We ran DFT (PBEsol) on grain boundary diffusion of Ga along the Σ5 (310)[001] symmetric tilt grain boundary in fcc Au (remark: the same calculation in r2SCAN missed its lab check) and found that its E_segr vs the solute in its ground-state site in bulk Au (<0 = bound) is -0.56 eV.